Computed values

Cr1 In2 O5 [Pnma] was studied in r²SCAN+U, where its largest local moment equals 1.71 μ_B, its μ_0M_s equals 0.25 T and its energy change from FM to the most stable non-FM ordering equals 1 meV per magnetic atom.